According to r²SCAN+rVV10, R32 Ni3Se2(10-11) on I4/mmm Ca4Bi2O(001) has a shortest nearest-neighbour distance across the interface of 2.79 Å and an interface dipole Δ of 1.05 eV.
At the r²SCAN+rVV10 level, Zr3Te (110) [I-4]/Au (110) [Fm-3m] shows an interfacial work of separation of 4.36 J/m^2, a shortest nearest-neighbour distance across the interface of 2.69 Å and a work function difference (Zr3Te minus Au) of -1.56 eV.
According to r²SCAN+rVV10 with HSE06 band edges, YF3 (101) [Pnma]/MgBr2 (0001) [P-3m1] has a ΔEv (YF3 relative to MgBr2) of -2.81 eV and a ΔEc (YF3 relative to MgBr2) of 2.04 eV.
At the r²SCAN+rVV10 level, Au (100) [Fm-3m]/SrTiN2 (001) [P4/nmm] (remark: this method failed a lab check: work of separation) shows an interfacial work of separation of 1.14 J/m^2.